First-principles data

Calculations on P42/nmc-phase ZrO2 (tetragonal) (in-plane cell vectors of the polar phase's (011) plane scaled by -3% biaxial strain, own orientation of lowest energy) with r2SCAN+rVV10 yield a mean BEC of Zr of 5.40 e and a mean BEC of O of -2.70 e.